Calculated properties

## Mg3SeO6 in No. 148, 600 K
r2SCAN meta-GGA results
lattice thermal conductivity (a): 5.7 W/(m K)
lattice thermal conductivity (b): 5.7 W/(m K)
lattice thermal conductivity (c): 6.1 W/(m K)

## Sn5Se4 in No. 14, 300 K
r²SCAN+rVV10 results
lattice thermal conductivity: 0.55 W/(m K)
isotopically pure lattice thermal conductivity: 0.55 W/(m K)
lattice thermal conductivity in 100 nm grains: 0.48 W/(m K)
lattice thermal diffusivity: 0.39 mm²/s
isochoric heat capacity: 1.40 MJ/(m³ K)
heat capacity weighted anharmonic linewidth percent of frequency: 5.0

## Rb3PS4 (rubidium tetrathiophosphate) in No. 62, 300 K
r²SCAN+rVV10 results
lattice thermal conductivity (a): 0.37 W/(m K)
lattice thermal conductivity (b): 0.49 W/(m K)
lattice thermal conductivity (c): 0.33 W/(m K)

## SnI2O6F2 in No. 4, 300 K
r²SCAN+rVV10 results
lattice thermal conductivity (a): 3.9 W/(m K)
lattice thermal conductivity (b): 1.2 W/(m K)
lattice thermal conductivity (c): 3.4 W/(m K)

## Mn11Pd21 in No. 123, 600 K
r2SCAN meta-GGA results
remark: metallic, and in good metals electrons carry most of the heat; the lattice part leaves out scattering by electrons, so may be too high
lattice thermal conductivity: 2.2 W/(m K)
isotopically pure lattice thermal conductivity: 2.2 W/(m K)
lattice thermal conductivity in 100 nm grains: 2.0 W/(m K)
lattice thermal diffusivity: 0.81 mm²/s
isochoric heat capacity: 2.76 MJ/(m³ K)
heat capacity weighted anharmonic linewidth percent of frequency: 3.9

## Na2S2O7 in P-1, at 300 K
r2SCAN meta-GGA results
lattice thermal conductivity (a): 1.1 W/(m K)
lattice thermal conductivity (b): 0.94 W/(m K)
lattice thermal conductivity (c): 1.0 W/(m K)

## NbP2O7 (niobium pyrophosphate) in No. 4, 600 K
r2SCAN meta-GGA results
lattice thermal conductivity: 1.4 W/(m K)
isotopically pure lattice thermal conductivity: 1.4 W/(m K)
lattice thermal conductivity in 100 nm grains: 1.3 W/(m K)
lattice thermal diffusivity: 0.55 mm²/s
isochoric heat capacity: 2.51 MJ/(m³ K)
heat capacity weighted anharmonic linewidth percent of frequency: 4.9

## SmMn(SeO3)2Cl in No. 2, 300 K
r²SCAN+U results
lattice thermal conductivity: 1.5 W/(m K)
isotopically pure lattice thermal conductivity: 1.5 W/(m K)
lattice thermal conductivity in 100 nm grains: 1.2 W/(m K)
lattice thermal diffusivity: 0.71 mm²/s
isochoric heat capacity: 2.07 MJ/(m³ K)
heat capacity weighted anharmonic linewidth percent of frequency: 4.1